Simulation summary

| Formula | Symmetry | Theory | Remark | Polycrystalline shear wave velocity [km s⁻¹] | θD from elastic constants [K] |
|---|---|---|---|---|---|
| V2Al5Zn | Cmmm | DFT (PBEsol) | - | 4.755 | 643.0 |
| YScBi2O8 | P2 | MACE-MPA-0 (machine-learned potential) | - | 2.722 | 376.9 |
| PdPt3Ag2S6 | C2/m | DFT (PBEsol) | - | 1.670 | 213.8 |
| Cd3PCl3 | Pm | HSE06 hybrid DFT | - | 1.462 | 154.3 |
| Ba2Bi2O2Te2S | C2/m | SevenNet-0 (machine-learned potential) | - | 1.460 | 158.1 |
| CaRh2O6 | P-31m | DFT (PBEsol) | - | 2.880 | 415.2 |
| Y4Zr4PbSb3 | I4mm | PET-MAD-S 1.6 (machine-learned potential) | - | 2.240 | 251.1 |
| Zn3SSeTe | Imm2 | DFT (PBEsol) | - | 2.318 | 271.3 |
| Al4AsSb3 | Pmm2 | PET-MAD-S 1.6 (machine-learned potential) | - | 2.718 | 297.1 |
| Ca3Y2ScPt6 | C2 | SevenNet-l3i5 (machine-learned potential) | - | 1.623 | 194.3 |
| MgLa2SiO6 | R-3 | DFT (PBEsol) | doubtful: two programs disagree under PBEsol | 3.252 | 488.9 |
| Ga4P2AsSb | P-4m2 | r2SCAN meta-GGA | - | 3.101 | 360.6 |
| Nb5VMo2 | C2 | PET-OMAD-S (machine-learned potential) | - | 2.258 | 298.7 |
| Sr2CdSi | Amm2 | HSEsol | - | 2.295 | 240.7 |
| Cu2InAlS2Se2 | P1 | HISS | - | 2.530 | 303.5 |
| MgRuGa | Pmmm | HSE06 hybrid DFT | - | 3.056 | 387.4 |